- Rb2AgI3 (space group P-3m1): TPSS (remark: doubtful) hole mass (harmonic mean over directions) 2.030 m_e
- rhombohedral GaAlO3 (gallium aluminum oxide) (space group R3c, #161), (0001) plane strained biaxially by -1%: PBE+D3 hole mass (harmonic mean over directions) 1.481 m_e
- triclinic TaYIBr7 (space group P1, #1): r2SCAN+rVV10 (remark: doubtful) hole mass (harmonic mean over directions) 1.329 m_e
- cubic ordered K0.5Na0.5ZnF3 (space group Fm-3m, #225), under uniaxial strain of +1.5% in the [001] direction: PBE (remark: doubtful) hole mass (harmonic mean over directions) 1.133 m_e
- InGaN2 (space group P3m1), at 6 GPa: PBE hole mass (harmonic mean over directions) 0.156 m_e
- orthorhombic Ta2O5 (tantalum oxide) (space group Pmmn, #59), (100) plane strained biaxially by -1.5%: PBE hole mass (harmonic mean over directions) 2.165 m_e, energy relative to the unstrained cell 8.005 meV/atom, mean in-plane stress, positive in tension -6.402 GPa
- tetragonal LaOF (space group P4/nmm, #129): PBE (remark: doubtful) hole mass (harmonic mean over directions) 2.417 m_e
- NaLiNb2O4 (space group P-3m1): PBE hole mass (harmonic mean over directions) 0.679 m_e, shear modulus (Hill average) 98.49 GPa, Young's modulus (Hill average) 242.9 GPa, elastic constant C11 388.3 GPa, elastic constant C12 106.0 GPa